We ran r²SCAN on the (100) monoclinic TlFeSe2 surface (C2/m) and found that its surface energy is 0.2 J/m2. When an interstitial Cl atom in monoclinic TaNbO4 (C2/m) is calculated with r2SCAN, against HSE06's band edges, the defect's acceptor level, above the valence-band top is 0.31 eV and the defect's deepest level, from the nearer band edge is 0.31 eV. When monoclinic ZrSe3 (P21/m) is calculated with rev-vdW-DF2, the net magnetic moment is 0.0 μB/atom. We ran HSE on tetragonal Li2CaSiO4 (I-42m) and found that its formation energy is -2.8 eV/atom. We ran GGA-PBEsol on tetragonal MnGa2 (P4/mmm) and found that its formation energy is -0.1 eV/atom. We ran GGA-PBEsol on orthorhombic LaRhGe (Pnma) and found that its bulk modulus is 109 GPa. When rhombohedral Cu3InO6 (R-3) is calculated with r2SCAN, harmonic, the lowest optical phonon at Γ (negative if imaginary) by r2SCAN is 89 cm⁻¹, the highest phonon at Γ without the LO shift by r2SCAN is 680 cm⁻¹, the lowest phonon among the waves that double the cell (negative if imaginary) by r2SCAN is 68 cm⁻¹, the most imaginary phonon (negative, or 0 if there is none) by r2SCAN is 0 cm⁻¹, the top of the phonon spectrum by r2SCAN is 680 cm⁻¹ and the mean phonon frequency by r2SCAN is 356 cm⁻¹. We ran r2SCAN+rVV10 on an interstitial O atom in trigonal Mg4CdTe5 (P3m1) and found that its binding energy of one added O atom is 1.43 eV, its volume that one added O atom takes up is -0.6 Å³ and its change of the cell's net moment with one O atom added is 0.00 μB. We ran r²SCAN on orthorhombic MgZr2O5 (Cmcm) and found that its density is 4.42 g/cm³, its energy above competing phases is 56 meV/atom and its cohesive energy is 6.90 eV/atom. We ran r²SCAN on monoclinic YBiO4 (P2/c) and found that its density is 7.62 g/cm³, its energy above competing phases is -8 meV/atom and its cohesive energy is 5.17 eV/atom. We ran r2SCAN+rVV10 on monoclinic LaTaO4 and found that its calculated band gap is 4.0 eV. When hexagonal ErIrIn (P-62m) is calculated with r²SCAN, the formation energy is -0.8 eV/atom.